Calculations on hexagonal Ir6MoSi6 (space group P6/mmm) with PBE yield a density of electronic states g(E) within roughly 0.4 eV on either side of the Fermi level of 0.460 states/eV per atom, a spin polarization around the Fermi energy of 14.29 % and a maximum spin magnetic moment on a single atom of 1.027 μB.

Calculations on tetragonal Ni9Sn2Sb (space group I4/mmm) with PBE (remark: doubtful: the average over energy may be far from the value at the Fermi level itself, and can even change the other way) yield a density of electronic states g(E) within roughly 0.4 eV on either side of the Fermi level of 0.865 states/eV per atom.

Calculations on monoclinic Zr6CN5 (space group C2/m) ((010) biaxial strain, ε = +0.5%) with LDA yield a density of electronic states g(E) within roughly 0.4 eV on either side of the Fermi level of 0.298 states/eV per atom.

With PBEsol, we obtain for monoclinic PtNi7Ge2Si6 (space group Pm) ((010) biaxial strain, ε = -1.2%) a density of electronic states g(E) within roughly 0.4 eV on either side of the Fermi level of 0.279 states/eV per atom, a strain energy per atom of 2.023 meV/atom and a direction-averaged in-plane stress σ_ip (positive for tension) of -1.729 GPa.

Calculations on orthorhombic ordered Hf0.25Ti0.75Si2 (space group Amm2) ((100) biaxial strain, ε = -3%) with PBEsol yield a density of electronic states g(E) within roughly 0.4 eV on either side of the Fermi level of 0.264 states/eV per atom, a strain energy per atom of 23.95 meV/atom and a direction-averaged in-plane stress σ_ip (positive for tension) of -8.727 GPa.

With PBE, we obtain for cubic CrS2 (space group Fd-3m) (magnetic ordering: ferromagnetic) a density of electronic states g(E) within roughly 0.4 eV on either side of the Fermi level of 0.659 states/eV per atom, a spin polarization around the Fermi energy of 79.86 % and a maximum spin magnetic moment on a single atom of 2.147 μB.

Calculations on TiNbAl2 (space group P3m1) with LDA yield a density of electronic states g(E) within roughly 0.4 eV on either side of the Fermi level of 0.867 states/eV per atom.

Calculations on W3ReS4Se4 (space group P3m1) with GFN1-xTB (tight binding) (remark: doubtful: it relaxed to a cell whose proportions differ from the given one's by over 8%) yield a density of electronic states g(E) within roughly 0.4 eV on either side of the Fermi level of 0.234 states/eV per atom.